Compound; Symmetry; System; Method; Softest optical mode frequency at q = 0 (negative if unstable) [cm⁻¹]
rhombohedral Ni3AgAu2In6; No. 148; +4.5% biaxial strain in the (0001) plane; DFT (PBEsol); 54.53